tetragonal MnFe4(001) surface in I4/mmm, film 21.0 angstroms in thickness by PBEsol+DMFT → theoretical band gap 0.00 eV
tetragonal Ni4Cu3Zn in I4/mmm by r2SCAN+rVV10 → theoretical band gap 0.00 eV
V3Ga2 in P4/mbm by HISS → theoretical band gap 0.00 eV
HfTiV2N4 in R3m by HSE06 → theoretical band gap 0.00 eV
MgLaNiAl, (110) film, about 8 Å thick (on the ordered crystal's own axes), with Tl for the outermost Al by HSE06 → theoretical band gap 0.00 eV
Ca2Pd6Sb in C2/m, (110) surface, 9.7 Å film by PBEsol → theoretical band gap 0.00 eV
Co3Ni in P63/mmc, (0001) surface, 7.9 Å film by HISS → theoretical band gap 0.00 eV
Li in Im-3m by r2SCAN → theoretical band gap 0.00 eV [measured: band gap = 0 eV (bcc, a metal, no gap)]